Q: What does r²SCAN+rVV10 give for monoclinic NaUCl6 (sodium uranium chloride) [C2/m] (remark: the magnetic order is undecided)?
A: The net magnetic moment is 0.1 μB per atom.